Calculated properties

## Ge1 Pt2 Si1 Ta2 [#6]
r²SCAN+SOC results
calculated band gap: 0.00 eV

## Al1 La5 Mg4 [#123], (110)-oriented surface, 5.5 Å film
r²SCAN results
calculated band gap: 0.00 eV

## Mg1 Pb1 S1 Se1 [#187], (11-20)-oriented surface, 10.0 Å film
GGA-PBEsol results
calculated band gap: 0.96 eV

## Mo1 V10 [#12], (100)-oriented surface, 15.9 Å film
DFT-LDA results
calculated band gap: 0.00 eV

## Rh2 Sr1 [#194], (10-10)-oriented surface, 9.3 Å film
r²SCAN-L results
calculated band gap: 0.00 eV
measured: bulk Rh2 Sr1 (C15, Fd-3m): band gap = 0 eV (a metal, no gap)

## HfTiBi [Pnma], (001) surface, 9.1 Å film
rev-vdW-DF2 results
calculated band gap: 0.00 eV

## Ag1 As1 Ga2 Se2 [#119], (100)-oriented surface, 4.0 Å film
HSE12 results
calculated band gap: 1.23 eV

## La2 O5 Pd2 [#84]
WC results
calculated band gap: 1.18 eV

## Be1 Cd1 Hg1 S3 [#156], (11-20)-oriented surface, 7.8 Å film
HSE results
calculated band gap: 2.58 eV

## Pd7 Pt3 [#12], (100)-oriented surface, 20.6 Å film
HSEsol results
calculated band gap: 0.00 eV

## W2SnS4Se2 [Cm], sheet, 1 layer
DFT-LDA results
calculated band gap: 0.31 eV

## S6 Sn2 V1 [#148], isolated sheet, 1 layer
HSE06+D3(BJ) results
calculated band gap: 0.00 eV

## C5 Ta2 Zr3 [#12], (100)-oriented surface, 14.0 Å film
HSE results
calculated band gap: 0.00 eV

## Mo2 Ta1 W3 [#123]
DFT-LDA results
calculated band gap: 0.00 eV

## Mg1 Pb3 S2 Se2 [#166], (10-10)-oriented surface, 4.7 Å film
DFT-LDA results
calculated band gap: 1.48 eV

## Cd1 Cu2 S2 Si1 Te2 [#42], (110)-oriented surface, 11.5 Å film
HSE results
calculated band gap: 2.10 eV